Task: estimate the DFT (PBE) result for orthorhombic Li₄MoFe₃P₄ (No. 38).
Answer: formation energy -0.60 eV/atom